formula; system; functional; remark; result
Si₂Cl₆ on fluorinated cubic bixbyite Y₂O₃(111) with F_br at 3.1 nm⁻²; coverage 0.52 per nm², intact; r²SCAN+rVV10; at best metastable, as a reacted form is lower in r2SCAN+rVV10; "deformation energy of the substrate 1.44 eV; adsorbate distortion energy 3.42 eV; interaction energy of adsorbate and substrate frozen in their adsorbed geometries -7.25 eV; nonlocal correlation contribution to the adsorption energy (dispersion) -0.68 eV"
adsorption structure of CO on bare, non-hydroxylated m-WO₃(001); coverage 0.92 per nm², intact; r²SCAN+rVV10; -; "deformation energy of the substrate 0.09 eV; adsorbate distortion energy 0.00 eV; interaction energy of adsorbate and substrate frozen in their adsorbed geometries -0.69 eV; nonlocal correlation contribution to the adsorption energy (dispersion) -0.16 eV; zero-point vibrational energy difference upon adsorption 0.06 eV; maximum adsorbate vibrational wavenumber (harmonic approximation) 2253 1/cm"